Simulation summary

DFT (r2SCAN) predicts that TbPtIn₅ (P4/mmm, no. 123) has a density of 9.44 g/cm³, an energy above competing phases of 23 meV/atom and a states at Fermi level of 0.38 per eV per atom. DFT (r2SCAN) predicts that magnesium hydroxyfluoride (Pnma, no. 62) has a density of 2.79 g/cm³, an energy above competing phases of -5 meV/atom and a cohesive energy of 4.56 eV/atom. As measured, Mg(OH)F (phase not stated) has a density of 2.743 g/cm³ (X-ray density, X-ray cell volume). DFT (r2SCAN) predicts that the Mn₄Co₃ (3-2-12) surface (R-3, no. 148) has a surface energy of 2.34 J/m². PBEsol+DMFT at 600 K with no U on the anions gives BaAg₂MnV₂O₈ (P-3, no. 147) (double counting: following, bands: pbesol, kelvin: 600) a magnetic ions' share of the states at the poorer edge of the gap by DMFT, taken as 0 if there is no gap or a wide band sets it of 1 %. DFT (r2SCAN) predicts that BiCo₂O₆ (P-31m, no. 162) has a density of 7.43 g/cm³, an energy above competing phases of 15 meV/atom, a cohesive energy of 4.30 eV/atom and a states at Fermi level of 0.56 per eV per atom. DFT (r2SCAN) predicts that barytocalcite barium calcium carbonate has a net moment of 0.00 μB per atom. hybrid DFT (HSE06) gives KNaCl₂ (R-3m, no. 166) a calculated least direct gap of 6.54 eV. r²SCAN+rVV10 gives the MnSn₄ (110) surface (I4/mmm, no. 139) a surface energy of 0.76 J/m². DFT (r2SCAN) gives Ag4HgGe2S7 (Cc) a net moment of 0.00 μB per atom. PBEsol+DMFT at 600 K with no U on the anions, paramagnetic gives Ba₂NbO₄ (I4/mmm, no. 139) (double counting: following, bands: pbesol, kelvin: 600) a paramagnet's gap by DMFT of 0.0 eV, a mass enhancement by DMFT of 1.22, an electronic heat capacity coefficient γ by DMFT, per formula unit of 7.4 mJ/(mol K²), a paramagnet's largest lasting local moment along one axis by DMFT of 0.24 μB and a largest instantaneous local moment along one axis by DMFT of 1.551 μB. DFT (r2SCAN) predicts that La₁₅Ni₈O₃₂ (Cm, no. 8) has a density of 6.89 g/cm³, an energy above competing phases of 20 meV/atom, a cohesive energy of 6.29 eV/atom and a states at Fermi level of 0.05 per eV per atom. DFT (r2SCAN) gives the fluorite-type platinum dialuminide (331) surface (Fm-3m, no. 225) a work function of 4.45 eV. r²SCAN+U gives Pb₈Ti₈O₂₃ (Pm, no. 6) a bulk modulus of 63 GPa. r²SCAN+U predicts that HfV₃O₉ (C2, no. 5) has a volume of 13.5 Å³ per atom. DFT (r2SCAN) predicts that the Au₅Tl (21-31) surface (P6/mmm, no. 191) has a surface energy of 0.72 J/m². r²SCAN+rVV10 gives the t-selenium (10-10) surface a surface energy of 0.19 J/m². When Se (P3121) is measured, the mean surface energy is 0.291 J/m² (sessile drop).